formula & system & functional & C$_Q$(¹¹⁵In) [MHz] & N↑ − N↓ in the atom's Voronoi cell [electrons] \\
\hline
bixbyite indium sesquioxide & substitutional osmium on the indium site, charge +2, spin 3/2, on the In site with 6 O at a mean 2.18 Å, about S6 symmetry, nucleus: In with 6 O at 2.10 to 2.33 Å, 3.37 Å from the atom with the most spin, mean of 6 alike & PBEsol on HSE06 geometries & 169 & 0.018 \\